- amorphous InGaZnO4 of low density (5.24 g/cm³), O atom (bonded to 1 In, 2 Ga and 1 Zn; 3.61 Å from the defect) at interstitial H (charge +1; as a hydroxyl; nearest metals Zn at 2.5 Å, In at 2.7 Å, Ga at 3.2 Å, Ga at 3.4 Å and Zn at 3.5 Å): r²SCAN (remark: not checked against measurements; a learned potential made the glass; without the cell's charged background, about 0.2 eV higher per unit of positive charge; with the core hole its sign may differ) O 1s binding energy shift in the initial-state approximation, relative to the O mean in the pristine film 0.97 eV, initial-state oxygen 1s core-electron binding energy minus that of the same atom without the defect 0.10 eV
- reaction CH3NH* → CH3* + NH* on Si/Ti-terminated C54-TiSi2(131) (axes a < b < c): harmonic transition-state theory on optB88-vdW//rev-vdW-DF2 (remark: the same calculation in rev-vdW-DF2 missed its lab check on barriers) log10(k1/s⁻¹), forward step, T = 200 °C 0.8, log10(k1/s⁻¹), forward step, T = 300 °C 3.0, log10(k1/s⁻¹), forward step, T = 400 °C 4.5, log10 of the reverse reaction rate per site in s⁻¹ at unit coverages and 300 °C -5.8
- gaseous SnMeF, name: fluoro(methyl)tin: binary-encounter-Bethe (BEB) theory on Hartree-Fock orbitals with an ωB97M-V threshold (remark: not checked against measurements) peak electron-impact TICS 7.65 Å², position of the maximum in the electron ionisation cross-section 72 eV
- periodic stack of TiO2 and SiO2 (100) layers sharing one rutile lattice, 2 and 1 cation planes in turn, stress-free, space group Pnnm, the ideal rutile cell's axes: r2SCAN+rVV10 (remark: not checked against measurements) lattice constant a 4.477 Å, cell parameter along the b axis 4.458 Å, unit cell parameter c 2.854 Å, formula-unit volume 28.49 Å3
- amorphous gallium-zinc oxide (2:1 Ga:Zn), O atom (neighbours Ga at 1.85 Å (which has 4 O), Ga at 1.88 Å (3 O), Zn at 1.98 Å (4 O); 2.8 Å from the defect) at an O vacancy (charge +1; the missing O was bonded to 3 Ga; nearest metals Ga at 1.6 Å, Ga at 1.9 Å, Ga at 2.1 Å, Zn at 3.2 Å and Ga at 3.2 Å): HSE06 on r2SCAN geometries (remark: a learned potential made the glass; this form is never the stable one in HSE06) atomic s spin population ρs in the PAW sphere 0.007 electrons, α minus β p-electron population in the atom's PAW sphere 0.069 electrons
- AlN (wurtzite), Ca content 16.7% and Si content 16.7% of cation sites, (0001) epitaxial film, 0% biaxial strain, alloy modeled by one Al32Ca8Si8N48 SQS: DFT-LDA (remark: not checked against measurements) basal-plane static dielectric constant at fixed strain 9.47, static relative permittivity εr along c at constant strain 11.08
- gaseous MoO(acac)⁺, triplet, cation of: (acetylacetonato)oxomolybdenum: PBE0-D3(BJ)//ωB97X-D3(BJ) (remark: the singlet is spin-contaminated, so the true gap may differ much) relative electronic energy of the singlet (triplet = 0) 0.30 eV
- β-N4Si3, Zn-for-Si substitution, total spin moment of 1 μB in the -1 charge state and 0 μB in the -2 charge state: HISS + one-dimensional multiphonon theory with HSE06 coupling (remark: from an extrapolated curve; near or past the s-wave limit, so it only shows fast capture; such values missed their lab check badly, and real capture can be far faster) direct non-radiative multiphonon capture cross-section for holes at 300 K, defect initially in charge state -2 1.9e-15 cm²
- Ge (Fd-3m) with As on 0.781% of the Ge sites (3.4×10²⁰ cm⁻³), periodic array of neutral dopants, at the undoped r2SCAN lattice, no spin-orbit coupling, conduction band edge taken at L: r²SCAN (remark: the same calculation in HSE06 missed its lab check; the sampled k-points may miss some valleys) electron optical mass 0.142 m0, Drude plasma frequency 1.82 eV
- the gas-phase dissociation SiMe3(NCO) → SiMe2(NCO) + CH3: r2SCAN-D4//ωB97X-D3(BJ) (remark: not checked against measurements) bond cleavage energy at 0 K 3.65 eV
- interstitial O at the coincidence interface of tetragonal MoSi2(110) with β-Si3N4(0001), 1 solute per 0.53 nm², 3:1 surface unit cell match, twist angle 29.9°, Si3N4 strain 3.1% and 2.8%: RPBE (remark: the same calculation in r2SCAN missed its lab check; an idealized interface, with no sites tried inside the Si3N4; the fracture surfaces are metastable) Rice-Wang ΔW_sep per solute, solute retained on the cleaved MoSi2 surface (< 0 embrittling) -0.82 eV
- polar orthorhombic (Pca21) ZrO2 with Al on 6.25% of the cation sites and compensating vacancies on 1.56% of the O sites, (001) film at 0% biaxial strain, one quasi-random Zr30Al2O63 cell, uniform polarization reversal through the tetragonal structure: r2SCAN+rVV10 (remark: not checked against measurements; the reversed state isn't stable) barrier to reach the tetragonal phase 12.1 meV per formula unit